According to r²SCAN, diamond cubic tin has a ΔE with respect to the β-tin structure of -122.8 meV atom⁻¹.

At the PBE+D3(BJ) level, In8S2Se3Te3 (#6) (+2% biaxial strain in (001), no Poisson relaxation) shows an energy difference ΔE with respect to the unstrained lattice of 5.568 meV atom⁻¹ and an avg. in-plane stress (+ = tension) of 1.383 GPa.